Pb10TeSSe8 (space group P-1) by MS0 (remark: doubtful: it includes the strain energy of another functional's geometry) => mixing enthalpy with respect to C2/m Pb5SSe4 and C2/m Pb5TeSe4 3.366 meV per atom